DFT results

| Compound | Symmetry | Case | Functional | Remark | Isotropic ¹³⁹La hyperfine coupling a [MHz] | Axial ¹³⁹La hyperfine coupling b (A∥ = a + 2b) [MHz] |
|---|---|---|---|---|---|---|
| hexagonal La₂O₃ | P3̄m1 | Ge_La–V_La complex, charge -1, spin 1/2, about C1 symmetry, nucleus: La with 7 O at 2.33 to 2.73 Å, 2.59 Å from the atom with the most spin | DD-PBE0 on HSE06 geometries | this charge is never the stable one; the isotropic part lacks core polarization | 5.45 | 24.7 |